Ge jump along the O-Si⁴⁺-O unit around site 28 (Si-O-Si bond angles of 158° and 135°) in model D of the Si(110)-SiO₂ interface by HSE06 (VASP, on relaxed structures) → E_form vs. the atom in crystalline Si 4.74 eV, migration energy 0.11 eV
Ir Σ7(111) twist grain boundary with Cl substituted at the loose site by r²SCAN → segregation energy per defect -1.59 eV, grain boundary excess volume 0.527 angstrom
oxygen on Ru(0001), after 8 L of O2 at 400 K by PET-MAD (a learned potential) → differential O adsorption energy at the final coverage -2.78 eV, average adsorption energy E_ads per oxygen adatom -3.30 eV
P hopping along Si³⁺-O-Si⁴⁺ at a Si(110)/SiO2 interface, model A (across 19: Si-O-Si 143°) at +3.5% strain by HSE06 → reaction energy ΔE for the diffusion step 0.0906 eV, migration energy 0.127 eV
atom of phosphorus inserted among 3 Zr and 3 Si neighbours in a void of the amorphous Zr₀.₅₀Si₀.₅₀ contact film on Si (sample no. 2, site no. 2) by HSE06 + spin-orbit coupling → E_seg relative to the bulk -1.64 eV, electron Schottky barrier shift Δφ_Bn 0.180 eV
sample 3 of the contact of amorphous Pt₀.₅₀Si₀.₅₀ on silicon with Si replaced by P at plane 4, site 1 (4 Si neighbours) by r²SCAN (VASP, relaxed) → E_seg relative to the bulk -0.65 eV, electron Schottky barrier shift Δφ_Bn -0.914 eV, volume increase due to the dopant -0.358 Å3
Se-for-Si substitution in layer 3 of a-Ti₀.₃₃(Si,Ge)0.67/Si₀.₅Ge₀.₅ interface sample 3 (site 1, NN: 1 Ge + 3 Si) by r²SCAN (VASP, relaxed) → E_seg relative to the bulk -0.409 eV, electron Schottky barrier shift Δφ_Bn -0.574 eV, volume increase due to the dopant 0.499 Å3
As_Si at the a-Ti₀.₅₀Si₀.₅₀/Si contact (plane 2, site 1, 4 Si neighbours, wide sample 3) by a tunnelling model on r²SCAN (our DFT code, unrelaxed) → log₁₀[ρ_c/(Ω cm²)] -9.37
Si⁰–Si²⁺–O pathway for silicon migration in model D of the Si(110)–SiO₂ interface (case 25: r_Si–Si = 2.35 Å, θ_Si–O–Si = 134°) by HSE06 → E_form vs. the atom in crystalline Si 2.59 eV, reaction energy ΔE for the diffusion step 0.952 eV, migration energy 1.23 eV
Cs migration along the NH–Si⁴⁺–O path (NH replacing O) in amorphous SiO₂ (model A, around site 116, Si–O–Si angles of 154° and 141°) by r²SCAN (VASP, relaxed) → reaction energy ΔE for the diffusion step 1.28 eV, migration energy 2.89 eV
O on Ir(111) under -5% strain by r²SCAN (VASP, free layers: 2, k points: 12, layers: 4, spin orbit: False) → adsorption energy E_ads of O at 1/4 monolayer -1.41 eV, adsorption energy of oxygen on increasing the coverage from 1/4 to 1/2 ML -1.07 eV, Φ(1/4 ML) − Φ(clean) 0.39 eV, ν(O–surface) at 1/4 ML coverage 546 1/cm
a Σ7(123) grain boundary in Mo with C in hole 1 and O in hole 3, in a 2-fold cell by PET-MAD (a learned potential) → segregation energy per defect -1.69 eV, grain boundary excess energy 0.286 J/m2, grain boundary excess volume 0.389 angstrom
As-doped a-Co₀.₅₀Si₀.₅₀/Si contact sample 2 (dopant on Si site 1, layer 1, coordination: 1 Co + 3 Si) by r²SCAN (VASP, relaxed, force limit: 0.01) → E_seg relative to the bulk -0.858 eV, electron Schottky barrier shift Δφ_Bn -0.187 eV, volume increase due to the dopant 5.39 Å3
oxygen on W(110) at -4.9% strain by HSE06 (our DFT code) → adsorption energy E_ads of O at 1/4 monolayer -4.05 eV, adsorption energy of oxygen on increasing the coverage from 1/4 to 1/2 ML -3.88 eV, differential E_ad of O (θ from 1/2 to 1 ML) -3.41 eV
a Σ3(111) grain boundary in Rh with B in hole 1 by PET-MAD (a learned potential) → segregation energy per defect -0.132 eV, grain boundary excess energy -0.29 J/m2, grain boundary excess volume 0.903 angstrom
O adlayer formed by exposing a monolayer of Pt on Ru(0001) to 1000 langmuir of O₂ at 250 K by kinetic Monte Carlo on PET-MAD (a learned potential) → oxygen coverage 0.51 ML
sulfur impurity occupying silicon site 12, surrounded by 7 Ti, in an amorphous Ti₀.₅₀Si₀.₅₀ contact layer on silicon (sample 13) by r²SCAN (VASP, relaxed, k points: 4) → E_seg relative to the bulk -2.81 eV, electron Schottky barrier shift Δφ_Bn 0.00842 eV, volume increase due to the dopant 0.412 Å3
Se_Si in the film at the a-Ti₀.₅₀Si₀.₅₀/Si interface (wide sample 4, site 4, coordination: 7 Ti, 1 Si) by PET-MAD (a learned potential, unrelaxed) → E_seg relative to the bulk -1.74 eV
sample 3 of the contact of amorphous Ni₀.₅₀Si₀.₅₀ on silicon with Si replaced by Sn at plane 3, site 1 (4 Si neighbours) by HSE06 (VASP, unrelaxed) → E_seg relative to the bulk 0.172 eV, electron Schottky barrier shift Δφ_Bn -0.0242 eV
Ru grain boundary on (101̄2) with its tightly packed Ru atom replaced by S by r²SCAN (CP2K, on a learned potential's structure) → GB resistance-area product (RA) 0.5858 fΩ m²
sample 1 of the contact of amorphous Ti₀.₃₃Si₀.₆₇ on silicon with Si replaced by P at plane 5, site 2 (4 Si neighbours) by HSE06 + spin-orbit coupling → E_seg relative to the bulk -0.51 eV, electron Schottky barrier shift Δφ_Bn -1.14 eV
Σ5(310) Mo grain boundary with C at both interstitial site 1 and the tight substitutional site by PET-MAD (a learned potential) → segregation energy per defect -1.38 eV, grain boundary excess energy -1.17 J/m2, grain boundary excess volume 0.980 angstrom
Mo Σ3(110) twist GB containing a monovacancy on the small-volume site by PET-MAD (a learned potential) → segregation energy per defect -0.265 eV, grain boundary excess energy 2.46 J/m2, grain boundary excess volume 0.533 angstrom
In for Si in plane 2 (site 4, with 4 Si as neighbours) at a contact of amorphous Ti0.50Si0.50 on Si, sample 24 by a tunnelling model on r²SCAN (VASP, relaxed) → log₁₀[ρ_c/(Ω cm²)] -9.26